Calculations on the surface reaction *HCl → *Cl + *H on the Mo(110) surface already carrying 8.0 chlorine atoms per nm² (A = 1.12 nm²) with harmonic transition-state theory on optB88-vdW//rev-vdW-DF2 (remark: the same calculation in rev-vdW-DF2 missed its lab check on clean surfaces' barriers; an adsorbed state may be short-lived; the layer rearranges into a higher form than its reference, and a lower one may exist; the saddle is mainly another motion than the bond's breaking) yield a log10 of the forward rate constant in s⁻¹ at 200 °C of 7.5, a log10 of the forward rate constant in s⁻¹ at 300 °C of 8.2 and a log10 of the forward rate constant in s⁻¹ at 400 °C of 8.7.